clean monoclinic HfO2(001) surface, surface Hf atom (bonded to 5 O, and to F and C of the adsorbate; 1.4 Å below the adsorbate-free surface's top heavy atom) beside reacted hexafluorobutadiene (split into C4F4 (on Hf and O) and 2 × F (on Hf)), coverage = 0.95/nm2 / HSE06 ΔSCF on r2SCAN+rVV10 geometries (remark: its lab check passed, but had no case like this; the surface is metastable, as it has a lower form; its calibration, in a metal, may not carry over; other products may be lower; less sure for a transition metal in a compound) / EB(Hf 4f7/2) (adsorbate-free surface E_vac = 0, calibrated to one experimental line): 22.40 eV